DFT-HSE06 gives S in place of Si at the interface of NiSi(101) on Si(111) (1.95×10¹⁴ per cm²) (remark: an idealized interface; the same calculation in r2SCAN failed its lab check) an energy with respect to the main interfacial site when replacing Si in the silicon interior of 3.26 eV, an energy for Si-site substitution in the third atomic layer of Si with respect to the main interfacial site of 2.44 eV, an E(Si site, 1st atomic layer of NiSi) − E(main interface site) of 0.00 eV and a site energy when replacing silicon in the interior of NiSi, with the main interface site taken as zero of 2.61 eV.
DFT-r2SCAN gives Sb-doped CoSi2/Si(001) interface with a half-filled Co plane (Sb on Si site) (at a coverage of 1.69 × 10¹⁴ atoms cm⁻²) (remark: the contact is strongly strained; an idealized interface; this method failed its lab check) a site energy when replacing silicon in the interior of CoSi2, with the main interface site taken as zero of 1.31 eV.
DFT-r2SCAN gives Se in place of As at the interface of Ag(110) on GaAs(110) (2.2×10¹⁴ per cm²) (remark: a lone dopant may differ; an idealized interface; this method failed its lab check on Si and Ge) a site energy when replacing arsenic in the interior of GaAs, with the main interface site taken as zero of 1.17 eV, an energy on the As site in the fifth atomic layer of GaAs relative to the main interface site of 0.86 eV, an energy at the As site in the second atomic layer of GaAs relative to the main interface site of 0.15 eV and an E(As site, 1st atomic layer of GaAs) − E(main interface site) of 0.00 eV.
DFT-HSE06 predicts that substitutional Se on the Ge or Si site at the SiO2/Si0.5Ge0.5(001) heterointerface (at a coverage of 1.62 × 10¹⁴ atoms cm⁻²) (remark: another sort of site lies lower; energies inside the oxide are probably several eV too high; a lone dopant may differ; an idealized interface; this method failed its lab check) has a site energy when replacing germanium in the interior of Si0.5Ge0.5, with the main interface site taken as zero of 0.89 eV, an energy at the Si site in the second atomic layer of Si0.5Ge0.5 relative to the main interface site of 0.00 eV, an energy of the dopant on an interfacial O site with respect to the main interface site of -1.44 eV and a site energy when replacing silicon in the interior of SiO2, with the main interface site taken as zero of 7.58 eV.
DFT-HSE06 gives substitutional Si on the Ga site at the InAs/GaSb(001) interface (at a coverage of 1.33 × 10¹⁴ atoms cm⁻²) a site energy when replacing gallium in the interior of GaSb, with the main interface site taken as zero of 0.04 eV, an E(Ga site, 4th atomic layer of GaSb) − E(main interface site) of 0.03 eV and an energy at the Ga site in the second atomic layer of GaSb relative to the main interface site of 0.00 eV.
DFT-r2SCAN predicts that nitrogen replacing silicon at the interface between TiSi(111) and Si(001) (at a coverage of 1.12 × 10¹⁴ atoms cm⁻²) (remark: another sort of site lies lower; an idealized interface; this method failed its lab check) has an E(Si site, 1st atomic layer of TiSi) − E(main interface site) of 0.15 eV, a site energy when replacing silicon in the interior of TiSi, with the main interface site taken as zero of 1.42 eV and an energy change on moving from the main interface site to an interstitial site in the interior of TiSi of 1.11 eV.
DFT-r2SCAN predicts that C49-TiSi2(010) contact on Si0.5Ge0.5(001) with Al at the Ge or Si site of the interface (at a coverage of 1.62 × 10¹⁴ atoms cm⁻²) (remark: a nearly equal site gives another shift; an idealized interface; this method failed its lab check) has an energy difference between the impurity replacing silicon in the third atomic layer of C49-TiSi2 and the impurity at the main interface site of 0.10 eV and a segregation-profile energy at the Si site in the bulk-like region of C49-TiSi2, zero at the main interface site of 0.26 eV.
DFT-r2SCAN gives C49-TiSi2(010) contact on Si0.5Ge0.5(001) with P at the Ge or Si site of the interface (at a coverage of 1.62 × 10¹⁴ atoms cm⁻²) (remark: an idealized interface; this method failed its lab check) a site energy when replacing germanium in the interior of Si0.5Ge0.5, with the main interface site taken as zero of 1.77 eV, a site energy when replacing silicon in the interior of Si0.5Ge0.5, with the main interface site taken as zero of 1.84 eV, an energy change on moving the dopant from the main interface site to the Ge site in the sixth atomic layer on the Si0.5Ge0.5 side of 1.66 eV, an energy of the impurity replacing Si in the third atomic layer of Si0.5Ge0.5 with respect to the main interface site of 1.25 eV, an E(Si site, 1st atomic layer of Si0.5Ge0.5) − E(main interface site) of 0.77 eV and a dopant energy at an Si lattice site in layer 1 of C49-TiSi2, with the main interface site as zero of 0.00 eV.
DFT-HSE06 predicts that H as an interstitial at the interface of Y3Si5(0001) on Si(111) (1.3×10¹⁴ per cm²) (remark: an idealized interface; the same calculation in r2SCAN failed its lab check) has an energy change on moving from the main interface site to an interstitial site in the bulk of silicon of 2.60 eV, an E_rel of the interface interstitial vs. the main interface site of 0.00 eV and an energy change on moving from the main interface site to an interstitial site in the interior of Y3Si5 of 0.64 eV.
DFT-r2SCAN predicts that Si(111)/CoSi2(111) heterointerface of type B with S atoms occupying Si sites (at a coverage of 1.95 × 10¹⁴ atoms cm⁻²) (remark: the contact is strongly strained; a lone dopant may differ; an idealized interface; this method failed its lab check) has a site energy when replacing cobalt in the interior of CoSi2, with the main interface site taken as zero of 1.67 eV and a site energy when replacing silicon in the interior of CoSi2, with the main interface site taken as zero of 1.72 eV.
DFT-r2SCAN gives F as an interstitial at the interface of AlAs on GaAs(001) (1.56×10¹⁴ per cm²) an energy change on moving from the main interface site to an interstitial site in the interior of GaAs of 0.80 eV, an E_rel of the interface interstitial vs. the main interface site of 0.00 eV and an energy change on moving from the main interface site to an interstitial site in the interior of AlAs of 0.12 eV.
DFT-HSE06 predicts that H as an interstitial at the interface of NiSi2(111) on Si(111), type A (1.95×10¹⁴ per cm²) (remark: another sort of site lies lower; an idealized interface; the same calculation in r2SCAN failed its lab check) has an energy change on moving from the main interface site to an interstitial site in the bulk of silicon of 1.48 eV, an E_rel of the interface interstitial vs. the main interface site of 0.00 eV and an energy change on moving from the main interface site to an interstitial site in the interior of NiSi2 of 1.51 eV.
DFT-HSE06 gives Zn replacing Ge or Si at the interface between Si0.5Ge0.5 and the Si(001) substrate (at a coverage of 1.69 × 10¹⁴ atoms cm⁻²) (remark: the alloy is an ordered stand-in) an energy with respect to the main interfacial site when replacing Si in the silicon interior of 0.52 eV, an energy at the Ge site in the second atomic layer of Si0.5Ge0.5 relative to the main interface site of 0.15 eV, an energy at the Si site in the second atomic layer of Si0.5Ge0.5 relative to the main interface site of 0.00 eV and a site energy when replacing silicon in the interior of Si0.5Ge0.5, with the main interface site taken as zero of -0.07 eV.
DFT-r2SCAN gives substitutional Te on the As site at the In0.5Al0.5As/In0.5Ga0.5As(001) interface (at a coverage of 1.44 × 10¹⁴ atoms cm⁻²) a site energy when replacing arsenic in the interior of In0.5Ga0.5As, with the main interface site taken as zero of -0.08 eV, an energy for As-site substitution in the seventh In0.5Ga0.5As atomic plane with respect to the main interfacial site of -0.07 eV, an energy of the impurity replacing As in the third atomic layer of In0.5Ga0.5As with respect to the main interface site of 0.00 eV, an E(As site, 1st atomic layer of In0.5Ga0.5As) − E(main interface site) of 0.09 eV, an energy at the As site in the second atomic layer of In0.5Al0.5As relative to the main interface site of 0.20 eV and a site energy when replacing arsenic in the interior of In0.5Al0.5As, with the main interface site taken as zero of 0.26 eV.
DFT-r2SCAN gives carbon impurity on the Si site at the C49 TiSi2(010)/Si(001) interface (at a coverage of 1.69 × 10¹⁴ atoms cm⁻²) (remark: another sort of site lies lower; the contact is strongly strained; a lone dopant may differ; an idealized interface; this method failed its lab check) an energy with respect to the main interfacial site when replacing Si in the silicon interior of 0.77 eV, an E(Si site, 6th atomic layer of Si) − E(main interface site) of 0.76 eV, an energy for Si-site substitution in the third atomic layer of Si with respect to the main interfacial site of 0.45 eV, a substitutional impurity energy in the second atomic plane of silicon, referenced to the principal interface site of 0.26 eV, an energy on the substitutional site in the first atomic layer of Si relative to the main interface site of 0.40 eV and an E_rel of the interface interstitial vs. the main interface site of -0.57 eV.
DFT-r2SCAN predicts that substitutional Mg on the Ga or In site at the In0.5Ga0.5P/GaAs(001) heterointerface (at a coverage of 1.56 × 10¹⁴ atoms cm⁻²) has a site energy when replacing indium in the interior of In0.5Ga0.5P, with the main interface site taken as zero of 0.27 eV and a site energy when replacing gallium in the interior of In0.5Ga0.5P, with the main interface site taken as zero of 0.13 eV.
DFT-HSE06 predicts that Ge in place of Si at the interface of Ti5Si3(0001) on Si(111) (1.95×10¹⁴ per cm²) (remark: another sort of site lies lower; the contact is strongly strained; an idealized interface; the same calculation in r2SCAN failed its lab check) has an energy with respect to the main interfacial site when replacing Si in the silicon interior of 0.11 eV, an energy for Si-site substitution in the third atomic layer of Si with respect to the main interfacial site of 0.08 eV, a substitutional impurity energy in the second atomic plane of silicon, referenced to the principal interface site of 0.00 eV, an E_rel of the interface interstitial vs. the main interface site of -0.30 eV and a site energy when replacing silicon in the interior of Ti5Si3, with the main interface site taken as zero of 0.15 eV.
DFT-r2SCAN predicts that interstitial O at the C49-TiSi2(021)/Si(110) interface (at a coverage of 1.19 × 10¹⁴ atoms cm⁻²) (remark: another sort of site lies lower; the contact is strongly strained; an idealized interface; this method failed its lab check) has an energy change on moving from the main interface site to an interstitial site in the bulk of silicon of 1.63 eV, an E_rel of the interface interstitial vs. the main interface site of 0.00 eV, a segregation-profile energy at the Si site in the bulk-like region of C49-TiSi2, zero at the main interface site of 3.30 eV and an interstitial site energy inside C49-TiSi2, referenced to the main interface site of 3.41 eV.
DFT-r2SCAN gives substitutional As on the Si site at the C54-TiSi2(010)/Si(001) interface (at a coverage of 1.35 × 10¹⁴ atoms cm⁻²) (remark: the contact is strongly strained; an idealized interface; this method failed its lab check) a site energy of the impurity at a bulk Si lattice site in C54-phase TiSi2 with respect to the main interface site of 0.23 eV.
DFT-r2SCAN predicts that abrupt SiO2/Si(110) interface containing interstitial fluorine (at a coverage of 1.59 × 10¹⁴ atoms cm⁻²) (remark: another sort of site lies lower; energies inside the insulator are largely the cost of charging the slab; an idealized interface; this method failed its lab check) has an energy change on moving from the main interface site to an interstitial site in the bulk of silicon of 1.22 eV, an E_rel of the interface interstitial vs. the main interface site of 0.00 eV, an energy of the dopant on an interfacial O site with respect to the main interface site of -1.31 eV, an energy change on moving from the main interface site to an interstitial site in the interior of SiO2 of 2.31 eV and a site energy when replacing oxygen in the interior of SiO2, with the main interface site taken as zero of 1.85 eV.
DFT-HSE06 gives In in place of Si at the interface of ScSi(010) on Si(001) (1.69×10¹⁴ per cm²) (remark: a nearly equal site gives another shift; a lone dopant may differ; an idealized interface; the same calculation in r2SCAN failed its lab check) an energy with respect to the main interfacial site when replacing Si in the silicon interior of 1.13 eV, an energy for Si-site substitution in the third atomic layer of Si with respect to the main interfacial site of 0.10 eV, a substitutional impurity energy in the second atomic plane of silicon, referenced to the principal interface site of 0.00 eV and a site energy when replacing silicon in the interior of ScSi, with the main interface site taken as zero of 0.90 eV.
DFT-r2SCAN predicts that Sb substituting for Si at the Si(001)/SiO2 interface (abrupt model) (at a coverage of 1.69 × 10¹⁴ atoms cm⁻²) (remark: a nearly equal site gives another shift; energies inside the oxide are probably several eV too high; an idealized interface; this method failed its lab check) has a site energy when replacing oxygen in the interior of SiO2, with the main interface site taken as zero of 1.11 eV.
DFT-r2SCAN predicts that substitutional Te on the Si site at the C54-TiSi2(010)/Si(001) interface (at a coverage of 1.35 × 10¹⁴ atoms cm⁻²) (remark: a nearly equal site gives another shift; the contact is strongly strained; an idealized interface; this method failed its lab check) has a site energy of the impurity at a bulk Si lattice site in C54-phase TiSi2 with respect to the main interface site of 0.66 eV.
DFT-HSE06 predicts that indium impurity on the Si site at the Si(001)/SiO2 interface, structural model including a dimer (at a coverage of 1.69 × 10¹⁴ atoms cm⁻²) (remark: a nearly equal site gives another shift; energies inside the insulator are largely the cost of charging the slab; an idealized interface; this method failed its lab check) has an energy with respect to the main interfacial site when replacing Si in the silicon interior of 0.20 eV, an energy for Si-site substitution in the third atomic layer of Si with respect to the main interfacial site of 0.00 eV and a substitutional impurity energy in the second atomic plane of silicon, referenced to the principal interface site of 0.06 eV.